First-principles data

Calculations on a (001) surface slab of Sc4TiSb5 (approx. thickness: 14 Å, orientation: {100} (parent cubic basis), substitution: Zr for outermost Sc) with r2SCAN yield an electron work function of 3.9 eV.
Calculations on the (010) facet of RuCo4Ni in Amm2, no. 38 (6.3 Å thin film) with PBEsol yield an electron work function of 4.6 eV.